With HISS, we obtain for orthorhombic CuGa2SnSr (No. 44) (constrained to the SrAuGa2Sn lattice) an electronic DOS in a window of about ±0.2 eV centered on the Fermi energy of 0.307 states/eV per atom.